First-principles data

With transition-state theory on HSE06-D3(BJ)//r2SCAN+rVV10 with a ωB97M-V cluster correction, we obtain for the etch step (*Ge)GeH2(OH) + H2O(g) → *GeH + GeH2(OH)2(g) (H2O breaking the last Ge-Ge back bond) on Ge(111), with one H on each top Ge atom (1.25 nm² cell) (remark: r2SCAN+rVV10 missed its lab check on barriers) a common logarithm of the rate in s⁻¹ per empty site for crossing the barrier from the gas at 1 Torr and 25 °C of -21.7, a common logarithm of the rate in s⁻¹ per empty site for crossing the barrier from the gas at 1 Torr and 250 °C of -11.4, a common logarithm of the rate in s⁻¹ per empty site for crossing the barrier from the gas at 1 Torr and 600 °C of -5.9, a log₁₀[k(25 °C)/s⁻¹] for reaction from the adsorbed complex of -16.5, a log₁₀[k(250 °C)/s⁻¹] for reaction from the adsorbed complex of -4.6 and a log₁₀[k(600 °C)/s⁻¹] for reaction from the adsorbed complex of 1.7. Calculations on gaseous Ga(NCO)2 (name: bis(isocyanato)gallium) with G0W0@ωB97X-D3(BJ)//ωB97X-D3(BJ) (remark: not checked against measurements) yield a binding energy of occupied level 13 counted down from the HOMO, degenerate levels counted once of 34.1 eV. Calculations on randomly located nitrogen interstitial defects (N_i) in cobalt monosilicide (CoSi) [P2_13] (12.0 defects per 100 lattice sites, initialized ferromagnetically) with PBEsol (remark: not fully relaxed) yield a d_min(N–N) of 2.48 Å, a minimum interatomic distance r_min for N-Co pairs of 1.79 Å, a minimum interatomic distance r_min for N-Si pairs of 1.70 Å, a d_min(Co–Co) of 2.41 Å, a minimum interatomic distance r_min for Co-Si pairs of 2.11 Å and a d_min(Si–Si) of 2.45 Å. With r2SCAN+rVV10 on rescaled PBEsol geometries, we obtain for the step running along the [-111] direction on the (211) facet of wolfram (W) [Im-3m] (1 ML high, unreconstructed) (remark: this method missed its lab check; not converged with the slab's thickness or the k-mesh; depends on the convention for the terraces' area, here their perpendicular projection) an isolated-ledge energy per unit length extrapolated from vicinal surfaces with 6.7–15.6 Å wide terraces of 79.3 meV/Å. With transition-state theory with Eckart tunneling on PW6B95-D3(BJ)//ωB97X-D3(BJ), we obtain for the gas-phase reaction between Al(CH3)2Cl and atomic F yielding Al(CH2)(CH3)Cl and HF by abstraction (remark: in ωB97M-V at 300 °C it's limited by collisions, so only an upper bound; overstated, as the saddle lies below the reactants; the pair may be trapped as a complex) a decadic logarithm of the reaction rate constant in cm³ per molecule per second at 100 °C in the high-pressure limit of -9.3, a decadic logarithm of the reaction rate constant in cm³ per molecule per second at 200 °C in the high-pressure limit of -9.2, a decadic logarithm of the reaction rate constant in cm³ per molecule per second at 300 °C in the high-pressure limit of -9.2 and a decadic logarithm of the reaction rate constant in cm³ per molecule per second at 400 °C in the high-pressure limit of -9.1. Calculations on a vacant O site (VO) in cubic scandium sesquioxide (total magnetic moment 1 μB for q = +1 and 0 μB for q = 0) with HISS (remark: this method missed its lab check) yield a (0/+) thermodynamic transition level above the valence band edge of 4.87 eV and a (0/+) thermodynamic transition level below the conduction band edge of 1.78 eV. Calculations on Mg dopant on the Si sublattice at the C-core Lomer dislocation (pure edge) in carborundum (SiC) [F-43m] (Burgers vector 1/2⟨110⟩, line along ⟨110⟩, glide plane (001), core structure: 5/7 ring, one defect per 12.3 Å of line) with HSE06 on r2SCAN geometries (remark: the same calculation in r2SCAN missed its lab check in Si; the crystal between the cell's cores is strongly sheared) yield a binding energy to the dislocation (positive = attractive) at a Fermi level 0.34 eV above the VBM of 1.86 eV and a binding energy to the dislocation (positive = attractive) at a Fermi level 2.18 eV above the VBM of 2.58 eV. With r2SCAN+rVV10, we obtain for Sn_5/ML-WS2 (ML = monolayer) (lowest in energy among the heaped or upright isomers) a shortest Sn-Sn distance in the cluster of 2.81 Å, a minimum distance to surface S atoms of 3.08 Å, a Q_Bader of the cluster of 0.19 e, a Hirshfeld-partitioned net spin moment on the supported cluster of 0.0 μ_B and an adhesion energy relative to the free cluster frozen in its supported geometry (positive = bound) of 0.78 eV.